DFT results

We ran r²SCAN on silicon hopping between interstitial positions in anatase titania (path: the lowest for long-range travel, charge +4) (remark: not checked against measurements) and found that its migration barrier at a hydrostatic volumetric strain of -1.5% is 1.667 eV, its migration barrier at a hydrostatic volumetric strain of +1.5% is 1.767 eV, its hopping barrier for (001) biaxial strain of -2% is 1.733 eV, its hopping barrier for (001) biaxial strain of +2% is 1.686 eV, its Em under [100] uniaxial stress at -1% strain (most favourable orientation) is 1.711 eV and its Em under [100] uniaxial stress at +1% strain (most favourable orientation) is 1.705 eV.
When HI/α-Al2O3(0001) (clean surface) (coverage 0.73 per nm², reacted: split into I (on Al) and H (on O), 1 I-H bond opened) is calculated with HSE06-D3//r2SCAN+rVV10 (remark: not checked against measurements; other products may be lower), the reactive adsorption energy relative to the gas-phase molecule (negative = exothermic) is -2.27 eV.
We ran transition-state theory on ωB97M-V//r2SCAN+rVV10 on the reaction [C4H7O2]* + MoO2Cl2 → Cl* + [C4H7O2]MoO2Cl at a full inhibitor layer of butanoic acid (bound by nPrCOOH + OH* → C4H7O2* + H2O; 3.4 per nm²), less one molecule per cell, on amorphous SiO2 surface bearing 4.1 OH groups per nm² (supercell area 1.45 nm², p_gas = 10 Pa) (remark: not checked against measurements; from a constrained structure, not a true saddle; one patch of a glass that a learned potential made; the separated products may be too high; the slab has a lower form; with estimated vibrations) and found that its log10 of the net turnover frequency in s⁻¹ at 250 °C, neglecting competing reactions is -8.5, its log10 of the net turnover frequency in s⁻¹ at 400 °C, neglecting competing reactions is -6.8 and its log10 of the net turnover frequency in s⁻¹ at 550 °C, neglecting competing reactions is -5.7.
When a free-standing (101) slab, 0.75 nm thick, of tetragonal Mo2N (dimolybdenum nitride) in I4_1/amd (12-atomic-layer slab, Mo-terminated on both sides, unrelaxed spacing of 0.94 Å to the subsurface Mo/N layer, T = 300 K, transport along [010]) is calculated with PBEsol on rescaled r2SCAN geometries (remark: not checked against measurements), the Sharvin conductance per unit width with EF shifted by -0.2 eV is 5.60 G₀/nm, the Sharvin conductance per unit width with EF shifted by -0.1 eV is 5.22 G₀/nm, the Sharvin conductance per unit width with EF shifted by +0.1 eV is 4.10 G₀/nm and the Sharvin conductance per unit width with EF shifted by +0.2 eV is 3.84 G₀/nm.
When Zn-Ta co-doped wurtzite GaN with 33.3% Zn and 16.7% Ta on the cation sites (fully relaxed, one Ga24Zn16Ta8N48 SQS, uniform switching through the layered hexagonal (P6_3/mmc) structure) is calculated with HSE06 on r2SCAN+rVV10 geometries, the computed energy band gap (at the transition state) is 2.69 eV.
When the reaction H* + H* → H2(g) (recombinative desorption) at neighbouring atoms of two dimers in one row (Si-H and Ge-H) on H-terminated Si0.75Ge0.25(001)-(2×1), pseudomorphically strained to Si (−1.0%) (in-plane supercell area 2.36 nm²) is calculated with r2SCAN+rVV10 (remark: one random arrangement of the alloy), the R(H-H) in the transition-state geometry, new bond is 0.78 Å, the d(Si–H) at the TS (bond cleaved) is 2.34 Å, the d(Ge–H) at the TS (bond cleaved) is 2.41 Å and the lower bound on ν_imag at the transition state is 193 cm⁻¹.
We ran ωB97M-V//ωB97X-D3(BJ) on the gas-phase reaction SiCl3(OCH2CF3)⁺ → SiCl2(OCH2CF3)⁺ (rearranged) + Cl (remark: not checked against measurements) and found that its D(0 K) is 0.44 eV.
When the aqueous cleavage of the Si-H bond of Si(SiH3)3-H (a cluster model of silicon) by water (helped by HF) (3 further explicit waters, etchant at 1 mol/L, associative path) is calculated with LC-ωPBE-D3(BJ)/SMD//B3LYP-D4 (remark: this method missed its lab check), the effective activation Gibbs energy at 25 °C (maximum rise above the lowest preceding minimum, reactants included) is 138.2 kJ/mol and the log10 of the per-bond transition state theory rate in s⁻¹ at 25 °C in 1 M etchant is -11.4.
When the aqueous cleavage of the Si-Cl bond of SiH2(SiH3)-Cl (a cluster model of silicon after a halogen's etch) by water (3 further explicit waters, in pure water, associative path) is calculated with ωB97M-V/SMD//B3LYP-D4 (remark: this method missed its lab check), the Gibbs free energy of the reactant complex relative to the separated reactants at 25 °C is 18.9 kJ/mol, the ΔGIM relative to the sum of the isolated reactants (adduct intermediate, T = 25 °C) is 16.3 kJ/mol, the G(TS2) − ΣG(isolated reactants) for Si–Cl bond breaking with 2 H transfers at 25 °C is 21.5 kJ/mol and the Gibbs free energy change from the separated reactants to the product complex at 25 °C is 3.8 kJ/mol.
When MoF6 adsorbed on Ir(111), with a quarter layer of O in fcc hollows (2×2) (coverage 0.98 per nm², intact) is calculated with r2SCAN+rVV10 (remark: partly dissociated, with a bond stretched by over 18%; a bond of the surface opens), the shortest bond from adsorbate F to surface Ir is 2.01 Å, the shortest bond from adsorbate Mo to surface O is 1.77 Å and the largest Δr(Mo–F) upon adsorption is 0.424 Å.
We ran ωB97M-V//ωB97X-D3(BJ) on the gas-phase dissociative ionization e⁻ + TaH3 → TaH2⁺ + H + 2 e⁻ (remark: not checked against measurements) and found that its thermodynamic energy threshold E_thr at 0 K is 10.55 eV.
When the gas-phase oxidative addition IrCp(CO) + CH3OH → IrH(CH3O)Cp(CO) is calculated with ωB97M-V//ωB97X-D3(BJ), the Eckart tunneling coefficient of the highest-lying TS along the singlet reaction path at 100 °C is 1, the Eckart tunneling coefficient of the highest-lying TS along the singlet reaction path at 200 °C is 1, the Eckart tunneling coefficient of the highest-lying TS along the singlet reaction path at 300 °C is 1 and the Eckart tunneling coefficient of the highest-lying TS along the singlet reaction path at 400 °C is 1.